compound & symmetry & system & theory & remark & spin population summed over all Cl atoms [electrons] & spin population summed over all O atoms [electrons] & spin population summed over all Si atoms [electrons] & spin population summed over all Zr atoms [electrons] \\
\hline
monoclinic zirconium oxide & P2$_{1}$/c, No. 14 & Cl-Si pair (Cl$_\text{O}$–Si$_\text{Zr}$), q = 0, S = 1/2, 3-fold coordinated O site with a mean Zr–O distance of 2.09 Å, approximate C1 symmetry & r2SCAN on HSE06 geometries & this charge is never the stable one & 0.01 & 0.29 & 0.00 & 0.70 \\